First-principles data

## Cu2ZnSiS4 (Pmn21), gap: HSE06, wavelength: 1550, thickness: 500
r2SCAN+rVV10 with independent particles and HSE06's gap, at 1550 nm results
refractive index n at 1550 nm (below the direct band gap): 2.52
Δn at 1550 nm (for hν < direct Eg): 0.077

## monoclinic Sr₃Ga₂As₄ (C2/c), gap: own, wavelength: 1550, thickness: 500
r2SCAN with independent particles and r2SCANh's gap, at 1550 nm results
refractive index n at 1550 nm (below the direct band gap): 3.02
Δn at 1550 nm (for hν < direct Eg): 0.187